DFT results

Ca2PbI6 [R-3m, #166]
functional: HSE06
calculated minimum direct band gap: 3.33 eV
bandgap calculated with spin–orbit coupling (SOC): 2.38 eV
calculated smallest direct gap including spin–orbit coupling (SOC): 2.38 eV

Rb2Ag2SrBr6 [C2/m, #12]
functional: HSE06
calculated minimum direct band gap: 3.93 eV
bandgap calculated with spin–orbit coupling (SOC): 3.77 eV

Ga3V8Mo4S24 [P1, #1]
functional: HSE06
calculated minimum direct band gap: 1.27 eV

BiCoTeO6 [P-31c, #163]
functional: HSE06
calculated minimum direct band gap: 3.36 eV
bandgap calculated with spin–orbit coupling (SOC): 2.98 eV
calculated smallest direct gap including spin–orbit coupling (SOC): 3.13 eV

Fr2LiMnO4 [Cmc21, #36]
functional: HSE06
calculated minimum direct band gap: 3.67 eV
bandgap calculated with spin–orbit coupling (SOC): 3.60 eV

pyrite-type platinum diphosphide
functional: HSE06
calculated minimum direct band gap: 2.12 eV
bandgap calculated with spin–orbit coupling (SOC): 1.68 eV
calculated smallest direct gap including spin–orbit coupling (SOC): 2.16 eV

La3PO3 [C2/m]
functional: r2SCAN
calculated minimum direct band gap: 1.52 eV

Cs4SrSn3Se9 [R3]
functional: HSE06
calculated minimum direct band gap: 2.63 eV
bandgap calculated with spin–orbit coupling (SOC): 2.58 eV
calculated smallest direct gap including spin–orbit coupling (SOC): 2.58 eV